gas-phase dissociative electron attachment e⁻ + WO2(NMe2) → WO2⁻ + NMe2 by ωB97M-V//ωB97X-D3(BJ) (remark: not checked against measurements) => thermochemical threshold energy at 0 K 2.13 eV
electron-impact fragmentation of CrO2I2 gas into the anion CrO2I⁻ and the atomic cation I⁺ by B2GP-PLYP-D3(BJ)//ωB97X-D3(BJ) (remark: not checked against measurements; the double hybrid and the other functionals disagree; includes a large, rough spin-orbit shift) => thermochemical threshold energy at 0 K 10.51 eV
process CoCl2(g) + e⁻ → CoCl(g) + Cl⁺(g) + 2e⁻ by ωB97M-V//ωB97X-D3(BJ) (remark: not checked against measurements) => thermochemical threshold energy at 0 K 17.15 eV
the gas-phase dissociative ionization e⁻ + NHBr2 → NBr2 + H⁺ + 2 e⁻ by CCSD(T)//ωB97X-D3(BJ) (remark: not checked against measurements) => thermochemical threshold energy at 0 K 17.10 eV
Co(CO)3⁻ formation by electron attachment to gas-phase CoH(CO)3 with loss of a neutral hydrogen atom by ωB97M-V//ωB97X-D3(BJ) (remark: not checked against measurements; unsure, as CCSD(T) disagrees; the double hybrid and the other functionals disagree) => thermochemical threshold energy at 0 K 0.95 eV
process TeO2F2(g) + e⁻ → TeO2F(g) + F⁺(g) + 2e⁻ by CCSD(T)//ωB97X-D3(BJ) (remark: not checked against measurements) => thermochemical threshold energy at 0 K 21.03 eV
gas-phase dissociative ionization e⁻ + SnMe(SiH3) → Sn(SiH3)⁺ + CH3 + 2 e⁻ by CCSD(T)//ωB97X-D3(BJ) (remark: not checked against measurements) => thermochemical threshold energy at 0 K 9.42 eV
gas-phase dissociative ionization e⁻ + LaCl3(SMe2) → LaCl2(SMe2) + Cl⁺ + 2 e⁻ by ωB97M-V//ωB97X-D3(BJ) (remark: not checked against measurements) => thermochemical threshold energy at 0 K 18.66 eV
gas-phase ion-pair formation e⁻ + SiMe3(NEt2) → SiMe2(NEt2)⁺ + CH3⁻ + e⁻ by PBE0-D3(BJ)//ωB97X-D3(BJ) (remark: not checked against measurements) => thermochemical threshold energy at 0 K 9.14 eV
H⁻ formation from gaseous Ge(O)H by electron-induced ion-pair dissociation, leaving GeO⁺ by PBE0-D3(BJ)//ωB97X-D3(BJ) (remark: not checked against measurements) => thermochemical threshold energy at 0 K 10.86 eV
the gas-phase dissociative ionization e⁻ + nPrOH → CH2CH2OH⁺ (rearranged) + CH3 + 2 e⁻, parent molecule: 1-propanol by B2GP-PLYP-D3(BJ)//ωB97X-D3(BJ) (remark: this method's mean absolute error is over its lab check's limit) => thermochemical threshold energy at 0 K 10.06 eV
the gas-phase dissociative electron attachment e⁻ + In(O2CH) → In⁻ + O2CH by ωB97M-V//ωB97X-D3(BJ) (remark: not checked against measurements; an atom's spin-orbit lowering may be too small) => thermochemical threshold energy at 0 K 4.27 eV
MoF5⁻ + NH2⁺ ion-pair channel of gas-phase MoF5(NH2) under electron impact by r2SCAN-D4//ωB97X-D3(BJ) (remark: not checked against measurements) => thermochemical threshold energy at 0 K 10.62 eV
the gas-phase dissociative electron attachment e⁻ + TiCpCl3 → TiCl3 + Cp⁻ by ωB97M-V//ωB97X-D3(BJ) (remark: not checked against measurements) => thermochemical threshold energy at 0 K 1.17 eV
process IrF2Cl2(g) + e⁻ → IrFCl2(g) + F⁺(g) + 2e⁻ by ωB97M-V//ωB97X-D3(BJ) (remark: not checked against measurements) => thermochemical threshold energy at 0 K 20.68 eV
gas-phase dissociative ionization e⁻ + MoO2Cl2(py) → MoO2Cl(py)⁺ + Cl + 2 e⁻, py: pyridine by B2GP-PLYP-D3(BJ)//ωB97X-D3(BJ) (remark: not checked against measurements) => thermochemical threshold energy at 0 K 10.13 eV
the gas-phase dissociative ionization e⁻ + Y(OH)3 → Y(OH)2 + OH⁺ + 2 e⁻ by PBE0-D3(BJ)//ωB97X-D3(BJ) (remark: not checked against measurements) => thermochemical threshold energy at 0 K 18.05 eV
the gas-phase dissociative electron attachment e⁻ + SiMe2Cl → SiMe2 + Cl⁻ by PBE0-D3(BJ)//ωB97X-D3(BJ) (remark: not checked against measurements) => thermochemical threshold energy at 0 K 0.45 eV
FeCl⁻ formation by electron attachment to gas-phase FeOCl with loss of a neutral oxygen atom by B2GP-PLYP-D3(BJ)//ωB97X-D3(BJ) (remark: not checked against measurements; a ground state's spin is unsure) => thermochemical threshold energy at 0 K 3.13 eV
GeI2 + Cl⁻ channel of DEA to gaseous GeClI2 by ωB97M-V//ωB97X-D3(BJ) (remark: not checked against measurements) => thermochemical threshold energy at 0 K -1.38 eV
the gas-phase dissociative electron attachment e⁻ + BCl3(OMe2) → BCl2(OMe2) + Cl⁻ by PBE0-D3(BJ)//ωB97X-D3(BJ) (remark: not checked against measurements) => thermochemical threshold energy at 0 K 1.31 eV
the gas-phase ion-pair formation e⁻ + InF3(CO) → InF2(CO)⁺ + F⁻ + e⁻ by B2GP-PLYP-D3(BJ)//ωB97X-D3(BJ) (remark: not checked against measurements) => thermochemical threshold energy at 0 K 9.46 eV
AlCl + H⁻ channel of DEA to gaseous AlHCl by PBE0-D3(BJ)//ωB97X-D3(BJ) (remark: not checked against measurements) => thermochemical threshold energy at 0 K 0.96 eV
the gas-phase dissociative ionization e⁻ + FeF2(CO)2 → FeF(CO)2⁺ + F + 2 e⁻ by r2SCAN-D4//ωB97X-D3(BJ) (remark: not checked against measurements) => thermochemical threshold energy at 0 K 12.37 eV
the gas-phase dissociative electron attachment e⁻ + BH2(NMe2) → BH2⁻ + NMe2 by r2SCAN-D4//ωB97X-D3(BJ) (remark: not checked against measurements; a ground state's spin is unsure) => thermochemical threshold energy at 0 K 4.84 eV
the gas-phase dissociative electron attachment e⁻ + CHBrI → CHI⁻ + Br by CCSD(T)//ωB97X-D3(BJ) (remark: not checked against measurements) => thermochemical threshold energy at 0 K 1.28 eV
F⁻ formation from gaseous GaFI2 by electron-induced ion-pair dissociation, leaving GaI2⁺ by B2GP-PLYP-D3(BJ)//ωB97X-D3(BJ) (remark: not checked against measurements) => thermochemical threshold energy at 0 K 8.99 eV
process HfOBr(g) + e⁻ → HfO(g) + Br⁺(g) + 2e⁻ by CCSD(T)//ωB97X-D3(BJ) (remark: not checked against measurements) => thermochemical threshold energy at 0 K 15.12 eV
B(OH) + Cl⁻ channel of DEA to gaseous BCl(OH) by PBE0-D3(BJ)//ωB97X-D3(BJ) (remark: not checked against measurements) => thermochemical threshold energy at 0 K -0.11 eV
GaH(AsH3) + H⁻ channel of DEA to gaseous GaH2(AsH3) by B2GP-PLYP-D3(BJ)//ωB97X-D3(BJ) (remark: not checked against measurements) => thermochemical threshold energy at 0 K 1.29 eV
dissociative electron ionisation of an isolated GaHBr molecule into GaBr⁺, atomic hydrogen and 2 outgoing electrons by ωB97M-V//ωB97X-D3(BJ) (remark: not checked against measurements) => thermochemical threshold energy at 0 K 10.55 eV
gas-phase dissociative electron attachment e⁻ + SiMe3(iPr) → SiMe3⁻ + iPr by CCSD(T)//ωB97X-D3(BJ) (remark: not checked against measurements) => thermochemical threshold energy at 0 K 2.74 eV